Calculated properties

compound, space group, system, method, remark, result
diamond cubic Si, Fd-3m, "Te on Si's site, charge 0, atom: Te with 4 Si at 2.64 to 2.68 Å, part of the defect", r2SCAN ΔSCF, "such values missed their lab check, which had only other elements; one k-point can split like atoms by about 0.3 eV; less sure, as charge may have moved towards the hole", Te 3d XPS chemical shift vs. Te on the Si site (q = +2) -1.23 eV; core-hole screening contribution to the Te 3d binding-energy shift with respect to substitutional Te_Si with charge +2 -0.17 eV
reaction Ti(N(CH3)2)2(NH)* + H* → Ti(N(CH3)2)(NH)* + HN(CH3)2* on N/Ti-terminated TiN(100), -, -, harmonic transition-state theory on optB88-vdW//rev-vdW-DF2, "the same calculation in rev-vdW-DF2 missed its lab check on barriers; the saddle is only one stage's, and another may be higher; DFT didn't follow the whole path", "log10(kf/s⁻¹) at 200 °C, per site at unit coverages -4.6; log10(kf/s⁻¹) at 300 °C, per site at unit coverages -1.3; log10(kf/s⁻¹) at 400 °C, per site at unit coverages 1.0; log10 of the reverse rate constant in s⁻¹ at 300 °C, per site at unit coverages 6.2"
gas-phase reaction Ti(CH3CH(CH3)O)4 → Ti(CH3CH(CH3)O)3 + CH3CH(CH3)O, -, -, optB88-vdW//PBE0-D3(BJ), not checked against measurements, reaction enthalpy ΔrH at T = 298 K 420.2 kJ/mol
the 180° domain wall on (10-10) in wurtzite Al0.833B0.167N, -, "the zigzag inversion boundary IDB*, one random arrangement of 216 sites", PBEsol on r2SCAN+rVV10 geometries, not checked against measurements, domain wall formation energy per unit area 249 mJ/m²; mean barrier for sideways motion of the flat domain wall by one step 445 mJ/m²